Relaxed structures from a DFT study of Hf on Al's site next to Mg on Al's site in Al2O3 (C2/m)

They can include metastable forms and reference structures, such as a clean host or a free molecule. Learned potentials proposed many of the starting structures, and made any amorphous part.

A periodic cell (Al74HfMgO114, charge -1, net moment 1 μB), relaxed in HSEsol:
190
Lattice="1.3619 11.5756 -5.4215 -10.3569 5.7878 -5.4215 3.1357 7.2347 10.8429" pbc="T T T"
Al -8.31 17.331 -9.227
O -7.943 11.564 -7.54
O -7.921 14.462 -7.532
O -7.922 17.358 -7.522
Al -5.187 13.009 -7.047
Al -5.187 15.923 -7.044
O -4.247 11.559 -6.756
O -4.332 14.465 -6.788
Mg -2.41 14.436 -6.451
Al -8.273 10.123 -6.411
Al -8.259 13.015 -6.413
Al -8.25 15.915 -6.402
O -6.447 10.117 -5.789
O -0.549 11.491 -5.776
O -6.455 13.003 -5.782
O -6.448 15.932 -5.768
O -6.443 18.817 -5.767
O -8.406 8.668 -5.08
O -2.557 10.073 -5.065
O -8.407 11.578 -5.077
O -8.412 14.48 -5.062
O -2.554 12.86 -5.036
O -2.679 16.038 -5.021
Al -0.727 12.89 -4.471
Al -6.602 5.787 -4.445
Al -6.597 8.681 -4.449
Al -0.72 10.074 -4.439
Al -6.596 11.572 -4.449
Al -6.606 14.458 -4.446
Al -6.621 17.378 -4.429
Al -6.595 20.259 -4.416
O -4.783 8.681 -4.113
O 1.12 10.096 -4.104
O -4.791 11.559 -4.102
O 1.131 12.996 -4.074
O -4.79 14.432 -4.116
O -4.819 17.409 -4.098
Al -3.849 7.233 -3.822
Al -3.837 10.123 -3.83
Al -3.824 12.996 -3.83
Al -3.965 15.928 -3.816
O -6.947 4.35 -3.328
O -6.942 7.241 -3.318
O -1.043 8.649 -3.304
O -6.948 10.128 -3.318
O -1.013 11.473 -3.298
O -6.949 13.016 -3.311
O -6.909 15.912 -3.303
O -6.941 18.819 -3.29
O -6.911 21.706 -3.294
O -1.13 14.14 -3.228
O -3.363 4.473 -2.148
O -3.457 7.284 -2.13
O -9.247 8.673 -2.085
O -3.454 10.145 -2.127
O -3.481 13.021 -2.116
O -3.505 15.915 -2.133
O -3.463 18.811 -2.121
Al -0.674 2.874 -1.576
Al -0.681 5.798 -1.597
Al -6.545 7.248 -1.614
Al -0.641 8.694 -1.612
Al -6.54 10.139 -1.619
Al -0.635 11.596 -1.608
Al -6.539 13.024 -1.612
Al -0.668 14.504 -1.583
Al -6.536 15.917 -1.596
Al -0.66 17.338 -1.586
Al -6.524 18.813 -1.599
Al -6.513 21.7 -1.599
O 0.244 4.343 -1.287
O -5.613 5.804 -1.342
O 0.279 7.239 -1.318
O -5.611 8.697 -1.333
O 0.29 10.137 -1.304
O -5.606 11.579 -1.324
O 0.289 13.045 -1.279
O -5.609 14.468 -1.316
O 0.345 15.919 -1.257
O -5.603 17.363 -1.311
O -5.583 20.254 -1.316
Al -3.775 5.827 -1.008
Al -3.78 8.71 -1.001
Al -3.773 11.586 -0.998
Al 2.102 13.026 -0.969
Al -3.78 14.467 -0.996
Al -3.773 17.363 -0.995
Al -3.753 20.254 -0.997
O -1.947 5.922 -0.352
O -1.93 8.74 -0.375
O -1.935 11.6 -0.371
O -1.957 17.351 -0.358
O -1.866 2.771 -0.284
O -7.789 10.136 -0.342
O -7.796 13.034 -0.347
O -1.958 14.478 -0.35
O -3.939 7.31 0.334
O -3.922 10.158 0.344
O -3.925 18.799 0.348
O -3.906 21.69 0.346
O 1.938 11.586 0.374
O -3.926 13.027 0.355
O 1.955 14.476 0.385
O -3.933 15.913 0.352
Al -2.077 7.362 0.945
Al -2.091 10.184 0.971
Al -7.951 11.579 1
Al -2.105 13.042 0.981
Al -2.115 15.916 0.987
Al -2.11 18.797 0.974
Hf -2.169 4.329 1.22
O -0.232 7.259 1.324
O -6.135 8.692 1.321
O -0.262 10.156 1.317
O -6.126 11.575 1.315
O -0.279 13.04 1.329
O -6.131 14.468 1.318
O -0.286 15.916 1.325
O -6.134 17.357 1.321
O -0.296 18.79 1.295
O -6.116 20.247 1.315
O -0.134 4.35 1.408
Al 0.736 2.849 1.635
Al 0.744 5.838 1.642
Al -5.192 7.246 1.596
Al 0.677 8.715 1.616
Al -5.192 10.132 1.598
Al 0.661 11.6 1.617
Al -5.2 13.023 1.603
Al 0.663 14.481 1.614
Al -5.202 15.913 1.605
Al 0.656 17.362 1.614
Al -5.194 18.798 1.603
Al -5.168 21.681 1.607
O -2.399 8.773 2.102
O -2.419 11.604 2.112
O -2.44 14.474 2.118
O -2.447 17.353 2.112
O -2.449 20.236 2.09
O -2.453 6.118 2.183
O 1.125 20.104 3.24
O 1.112 5.81 3.341
O 1.073 8.696 3.315
O -4.793 10.125 3.295
O 1.065 11.575 3.313
O -4.789 13.015 3.298
O 1.057 14.458 3.313
O -4.811 15.915 3.303
O 1.051 17.318 3.309
Al -2.008 8.663 3.801
Al -2.018 11.564 3.811
Al -2.025 14.455 3.811
Al -2.033 17.348 3.807
O -1.068 7.226 4.13
O -1.085 10.121 4.11
O -6.933 11.565 4.099
O -1.087 13.013 4.099
O -6.935 14.452 4.097
O -1.099 15.901 4.102
Al 0.737 10.131 4.45
Al -5.112 11.567 4.427
Al 0.738 13.017 4.444
Al -5.121 14.459 4.425
Al 0.731 15.898 4.442
Al 0.731 18.786 4.421
Al 0.779 4.347 4.459
Al 0.744 7.246 4.459
O -3.296 8.67 5.044
O 2.553 10.133 5.078
O -3.297 11.565 5.053
O 2.557 13.018 5.069
O -3.305 14.461 5.052
O 2.566 15.885 5.067
O 0.594 5.797 5.81
O 0.582 8.684 5.784
O 0.578 11.575 5.785
O -5.275 13.011 5.768
O 0.576 14.453 5.785
Al 2.396 8.68 6.427
Al -3.454 10.122 6.41
Al 2.394 11.569 6.428
Al 2.409 14.45 6.41
O -1.651 13.026 6.72
O -1.628 10.127 6.761
Al -0.71 8.656 7.021
Al -0.698 11.589 7.044
O 2.108 7.226 7.539
O 2.102 13.023 7.539
O 2.087 10.125 7.556
Al 2.483 7.222 9.237
